Calculated properties

PBEsol+D3 run on Cs2MgCdAsP (I212121) (remark: doubtful: it includes the strain energy of another functional's geometry) finished: energy of mixing from Cs2MgCdP2 and Cs2MgCdAs2 in the P-4m2 structure = 2.330 meV/atom